Simulation summary

Al4Cr2Zr (#139) | hybrid DFT (HSE06) (remark: doubtful: it includes the strain energy of another functional's geometry) | formation energy 0.00 eV per atom
NiCo2Mo (#119) | SCAN+rVV10 (remark: doubtful: it includes the strain energy of another functional's geometry) | formation energy 0.05 eV per atom
Sb2CrS6 (#12) | rVV10 | formation energy -0.40 eV per atom
PtRh5 (#123) | DFT (PBEsol) | formation energy -0.01 eV per atom
ReMoS4 (#6) | HSE06+D3(BJ) (remark: doubtful: it includes the strain energy of another functional's geometry) | formation energy -0.79 eV per atom
Pd4Te (#43) | DFT (r2SCAN) | formation energy -0.19 eV per atom
Mg3SiGe (#26) | TM | formation energy -0.14 eV per atom
InSbSe3 (#36) | PET-MAD-S 1.6+D3(BJ) (machine-learned potential) | formation energy -0.48 eV per atom
AlMgCa (#189) | DFT (PBEsol) | formation energy -0.17 eV per atom
Sc5SiSe5 (#12) | OFR2 (remark: doubtful: it includes the strain energy of another functional's geometry) | formation energy -1.66 eV per atom
Li2TiF6 (P-31m) | OFR2 | formation energy -3.25 eV per atom
Hf2Pt2GaBi (I-42d) | DFT (r2SCAN) | formation energy -0.92 eV per atom
beta′-Mg9Si5 | DFT (PBEsol) | formation energy -0.13 eV per atom
Zr4ScN5 (#87) | OFR2 (remark: doubtful: it includes the strain energy of another functional's geometry) | formation energy -2.05 eV per atom
Ni4Pt3CoFe (#8) | DFT (r2SCAN) | formation energy -0.16 eV per atom
HfAuIn (Cmcm) | DFT (r2SCAN) | formation energy -0.38 eV per atom